DFT results

compound, space group, system, method, remark, surface energy [J/m²]
Mg6SSe5(0 1 0), C2/m, 11.5 Å film, optB86b-vdW, doubtful: it includes the strain energy of another functional's geometry, 0.89
Pd5Au(0 1 0), C2/m, 4.1 Å film, r²SCAN+SOC, doubtful: it includes the strain energy of another functional's geometry, 1.76
SrVCoP2(1 0 0), I-4m2, 3.8 Å film, PBEsol+SOC, -, 1.47
tin ditelluride (SnTe2), P-3m1, "(0001) facet, 22.8 Å film", HSE, doubtful: it includes the strain energy of another functional's geometry, 0.01
Co6GaAl5(0 1 0), Cmmm, 6.0 Å film, r²SCAN, -, 2.46
Y6AlTe2(10-10), P-62m, 14.2 Å film, PET-OMat-S (machine-learned potential), -, 0.58
Co2Pt2Ni3, C2/m, "(100) surface, 4.0 Å film", PET-OMat-S (machine-learned potential), -, 2.27
Ag2ClBr, I-42d, "(110) surface, 10.6 Å film", MS2, doubtful: it includes the strain energy of another functional's geometry, 0.04
Ni3Ge4(0 0 1), C2/m, 4.7 Å film, r²SCAN, -, 1.19
K2CdSnS4, I-42m, "(001) surface, 13.4 Å film", HSE, -, 0.75
Sr3In4Ga2(0 1 0), C2/m, 4.9 Å film, r²SCAN, -, 0.73
ZrNb3CN3, P3m1, "(11-20) surface, 7.6 Å film", PET-OMat-S (machine-learned potential), -, 2.38
ordered PbS0.25Se0.75(0 1 0), C2/m, 4.3 Å film, LDA, -, 0.35
CsLiTeCl6(11-20), P312, 6.6 Å film, HSE, doubtful: it includes the strain energy of another functional's geometry, 0.16
VTaO4, P21/c, "(010) surface, 4.7 Å film", GGA-PBEsol, -, 1.19
CaZnP(1 1 0), C2/m, 11.2 Å film, BEEF-vdW, doubtful: it includes the strain energy of another functional's geometry, 0.99
MnPt2Al4(0001), R-3m, 13.5 Å film, GGA-PBEsol, -, 1.59
MgSc5Se6(0 1 0), C2/m, 11.5 Å film, GGA-PBEsol, -, 0.92
ScInSe2, R3m, "(11-20) surface, 3.8 Å film", SevenNet-0 (machine-learned potential), -, 0.27
LiCaAs(0 0 1), P4/nmm, 13.7 Å film, r²SCAN, -, 0.62
Ta2NbWRu2(1 0 0), Cmmm, 6.7 Å film, r²SCAN, -, 2.74
WMoC, P-3m1, "(10-10) surface, 10.5 Å film", HSE, doubtful: it includes the strain energy of another functional's geometry, 3.34
TiV3, Cmcm, "(001) surface, 8.4 Å film", PET-OMat-S (machine-learned potential), -, 1.96
Pd5AuAl6(0 0 1), P2/m, 6.5 Å film, PET-OMAD-S (machine-learned potential), -, 1.21
MnFeGa, I4mm, "(110) surface, 7.3 Å film", r²SCAN, doubtful, 1.45
VWMoRu, F-43m, "(110) surface, 6.5 Å film", SevenNet-l3i5 (machine-learned potential), -, 2.24
Hf2Se3, P21/m, "(010) surface, 5.5 Å film", GGA-PBEsol, -, 0.91
BaMgPt2Al(1 0 0), I-4m2, 4.3 Å film, rVV10, doubtful: it includes the strain energy of another functional's geometry, 0.97
BeZn4Se3Te2, Imm2, "(100) surface, 6.1 Å film", PET-OMAD-S+D3(BJ) (machine-learned potential), -, 0.65
RhCoAl2(1 1 0), Fm-3m, 8.2 Å film, MS-B86bl, doubtful: it includes the strain energy of another functional's geometry, 2.21
BaRhPdSb2, P4/nmm, "(100) surface, 9.4 Å film", optB88-vdW, doubtful: it includes the strain energy of another functional's geometry, 0.87
InGaAlAs3(11-20), P3m1, 4.1 Å film, HSE, -, 0.50